Calculated properties

WVS4 (P-6m2) by DFT (LDA) => electronic density of states near the Fermi level (within about 0.4 eV) 0.382 states/eV per atom, spin polarization ratio near the Fermi energy -6.96 %, max. atomic spin moment m_s 0.379 μ_B